At the HSE06+D3(BJ)//r2SCAN+rVV10 level, a supported Ti2 cluster on low-cristobalite SiO<sub>2</sub>(101) covered with OSiMe3 at 2.4 groups/nm² and OH at 2.4 groups/nm² (lowest-energy structure found, unreacted with the surface) (remark: the same calculation in r2SCAN+rVV10 missed its lab check; may include a change of the surface itself; an atom lies within the surface; rests on an intact structure that is metastable against reacting with the surface; the flat form may be barely stable, or a saddle) shows an energy released per atom when isolated adatoms aggregate into the cluster (positive if exothermic) of 1.21 eV, an E<sub>detach</sub> (one atom to an isolated adatom) of 2.41 eV and a cluster binding energy per atom with respect to atoms in vacuum (> 0 if bound) of 1.79 eV.
According to r2SCAN+rVV10, adsorbed N atom (N_ad) on free-standing monolayer 1T-PtS<sub>2</sub> has a preferred charge state when the Fermi level lies at the middle of the band gap of 0.00 e.